When the etch step (*Si)2(*SiCl)SiCl + HCl(g) → (*Si)(*SiCl)SiCl2 + *SiH (HCl breaking the Si-Si back bond; biaxially strained by +2%) on Cl-Si(100) surface (2×1, 1 Cl on each dimer atom) (simulation cell of 1.23 nm²) is calculated with transition-state theory on r2SCAN+rVV10 (remark: this method missed its lab check on barriers), the log10 of the rate of crossing the barrier in s⁻¹ (from the gas at 1 Torr, per free site, 25 °C) is -19.3, the log10 of the rate of crossing the barrier in s⁻¹ (from the gas at 1 Torr, per free site, 250 °C) is -9.9, the log10 of the rate of crossing the barrier in s⁻¹ (from the gas at 1 Torr, per free site, 600 °C) is -4.7, the log10 of the rate constant of crossing the barrier in s⁻¹ (from the adsorbed state, 25 °C) is -13.6 and the log10 of the rate constant of crossing the barrier in s⁻¹ (from the adsorbed state, 250 °C) is -3.4. We ran transition-state theory on r2SCAN+rVV10 on the reaction Si2H6(g) + H* → SiH3* + SiH4(g) (exchange with a surface group; the molecule's Si atom gives one of its own H atoms to the leaving group, and takes the surface's) at a surface Si atom on fully strained Si0.75Ge0.25(001)-(2×1) on the Si lattice, H-covered, in-plane strain −1.0% (A = 2.36 nm² per surface cell) (remark: not checked against measurements; one random arrangement of the alloy) and found that its log10 of the rate of crossing the barrier in s⁻¹ (from the gas at 1 Torr, per free site, 400 °C) is -9.5, its log10 of the rate of crossing the barrier in s⁻¹ (from the gas at 1 Torr, per free site, 600 °C) is -6.7, its log10 of the rate of crossing the barrier in s⁻¹ (from the gas at 1 Torr, per free site, 800 °C) is -4.9, its log10 of the rate of crossing the barrier in s⁻¹ (from the gas at 1 Torr, per free site, 1000 °C) is -3.6, its log10 of the rate constant of crossing the barrier in s⁻¹ (from the adsorbed state, 400 °C) is -1.1 and its log10 of the rate constant of crossing the barrier in s⁻¹ (from the adsorbed state, 600 °C) is 2.0. When the etch step CCl4(g) → CCl3 (near the surface, with no covalent bond to it) + Cl (on 1 Hf), where the CCl3 is held as a cation (CCl4 breaking its C-Cl bond) on m-HfO2(-111), clean surface (surface area of 1.31 nm² per cell) is calculated with transition-state theory on r2SCAN+rVV10 (remark: not checked against measurements; the saddle may be that of another motion), the log10 of the rate of crossing the barrier in s⁻¹ (from the gas at 1 Torr, per free site, 250 °C) is -0.6, the log10 of the rate of crossing the barrier in s⁻¹ (from the gas at 1 Torr, per free site, 600 °C) is 0.5, the log10 of the rate constant of crossing the barrier in s⁻¹ (from the adsorbed state, 25 °C) is -4.2, the log10 of the rate constant of crossing the barrier in s⁻¹ (from the adsorbed state, 250 °C) is 3.1 and the log10 of the rate constant of crossing the barrier in s⁻¹ (from the adsorbed state, 600 °C) is 7.0. When the reaction O-SiMe(OMe)2* + H2O → O-SiMe(OH)(OMe)* + MeOH (co-reactant's ligand exchange; following O-H* + SiMe(OMe)3 → O-SiMe(OMe)2* + MeOH; the grafted Si is bonded to one O of the surface) on amorphous SiO2 with 4.1 OH per nm² (1.45 nm² cell) is calculated with transition-state theory on rev-vdW-DF2//r2SCAN+rVV10 (remark: r2SCAN+rVV10 missed its lab check on barriers; one patch of a glass that a learned potential made), the log10 of the rate of crossing the barrier in s⁻¹ (from the gas at 1 Torr, per free site, 100 °C) is -7.4, the log10 of the rate of crossing the barrier in s⁻¹ (from the gas at 1 Torr, per free site, 200 °C) is -5.7, the log10 of the rate of crossing the barrier in s⁻¹ (from the gas at 1 Torr, per free site, 300 °C) is -4.6, the log10 of the rate of crossing the barrier in s⁻¹ (from the gas at 1 Torr, per free site, 400 °C) is -3.7, the log10 of the rate constant of crossing the barrier in s⁻¹ (from the adsorbed state, 100 °C) is -2.5 and the log10 of the rate constant of crossing the barrier in s⁻¹ (from the adsorbed state, 200 °C) is 0.4.